Within DFT (r2SCAN), the 197Au Mössbauer spectrum of AgAu2Zn2 (C2/m) is found to have a quadrupole splitting (Au) of -0.70 mm/s, a field gradient Vzz (Au) of -6.19 ×10²¹ V/m² and a field gradient's asymmetry (Au) of 0.66.
MnH2Cl4 (C2/m, No. 12) was studied in r2SCAN+SOC, where its orbital moments (spins along b, Mn) equals 0.004 μB and its orbital moments (spins along [−0.58 0 1], Mn) equals 0.005 μB.
BaAu2SnS4 (C2221) was studied in HSE06+SOC, where its undoped Seebeck coefficient (600 K) equals -100 μV/K.
The 197Au Mössbauer resonance in orthorhombic RbAuP (rubidium gold phosphide) (Cmce) was studied in r2SCAN+rVV10, where its quadrupole splitting (Au) equals -7.58 mm/s, its field gradient Vzz (Au) equals -70.3 ×10²¹ V/m² and its field gradient's asymmetry (Au) equals 0.31.